crystal & case & theory & remark & activation energy for permeation, from the gas phase to the top of the easiest path through the glass [eV] & diffusion barrier (highest point on the lowest-barrier path through the glass, relative to the lowest-energy site) [eV] & zero-point vibrational energy correction to the permeation barrier height [eV] \\
\hline
SiO2 (amorphous, ordinary density, from bond switching) & one CH4 molecule, bottleneck of one cell, ring = 10 Si + 10 O, d(bottleneck center–nearest atom) = 2.54 Å in the unperturbed host, guest–host d_min = 2.16 Å for H···O & r2SCAN+rVV10 & not checked against measurements; the glass is a bond-switching model & 0.50 & 0.81 & 0.11 \\